When the (010) surface of Cu2O3 in Fdd2 (8.9 Å film) is calculated with r2SCAN+D3(BJ), the conduction band minimum below the vacuum level is 6.74 eV. We ran HSE06 hybrid DFT on the orthorhombic Cu1 Mg2 Y2(1 0 0) surface in No. 72 (9.5 Å thick) and found that its work function is 3.18 eV. When the NaCl-type SrS(0 0 1) surface (12.0 Å thick) is calculated with r2SCAN meta-GGA, the surface formation energy is 0.46 J/m2. When monoclinic Nb1 Pt4 Si4 Ta3 in No. 6 is calculated with DFT (PBEsol), the DOS within ~0.4 eV of E$_{F}$ is 0.534 states/eV per atom and the enthalpy of mixing ΔH$_{mix}$ from the Pnma end members NbPtSi and TaPtSi is -1.424 meV atom⁻¹. We ran r2SCAN meta-GGA on Ge$_{\mathrm{Pd}}$ in delta-Pd$_{2}$Al$_{3}$ (3.57% Ge doping) and found that its DOS within ~0.4 eV of E$_{F}$ is 0.204 states/eV per atom. We ran OFR2 on FePt4Pd in P4/mmm and found that its DOS within ~0.2 eV of E$_{F}$ is 1.252 states/eV per atom, its degree of spin polarisation around E$_{F}$ is 3.24 % and its highest spin magnetic moment among all atomic sites is 3.038 μB. We ran rVV10 on neutral V$_{\mathrm{H}}$ (site 3 of 4) in triclinic F1 H4 Mn1 O5 P1 in No. 2 (cell size N$_{atoms}$ = 24) and found that its net spin magnetic moment per cell is 9 μB and its highest spin magnetic moment among all atomic sites is 4.299 μB. We ran HSE06@PBE on an isolated sheet of monoclinic Sb4 Se3 Te3 in No. 8 (1L nanosheet) (remark: doubtful) and found that its conduction band minimum below the vacuum level is 4.35 eV. When a neutral Au vacancy in ZrAuAl2 in P4/mmm (32-atom cell, from the pure elements) is calculated with DFT (PBEsol), the defect formation enthalpy ΔH$_{f}$ is 2.58 eV. We ran HSE06 hybrid DFT on a thin film exposing the (110) face of Ag5 Mg4 Zn1 (thickness ~9 Å, In replacing the outermost Mg atoms) (remark: doubtful) and found that its DOS within ~0.2 eV of E$_{F}$ is 0.294 states/eV per atom. We ran r2SCAN meta-GGA on Nb$_{\mathrm{Ir}}$ (site 1 of 2) in orthorhombic Ir1 Ta1 in No. 51 (1 of 12 replaced) and found that its a-axis lattice constant is 13.77 Å, its unit-cell parameter b is 2.921 Å, its unit-cell edge length c is 4.795 Å, its average distance from the dopant site to its 12 nearest neighbors is 2.885 Å and its ΔV/V (per-atom volumes) is 1.371 %. When Na3LiBe4Sb4 in I4mm is calculated with PET-OMAD-S (machine-learned potential), the formation energy from the elements is -0.18 eV atom⁻¹.